Simulation summary

Calculations on monoclinic AsI₂PTe₂ (Pm) with SCAN+rVV10 yield an enthalpy of mixing ΔH_mix from the P3m1 end members TeAsI and TePI of -5.045 meV per atom.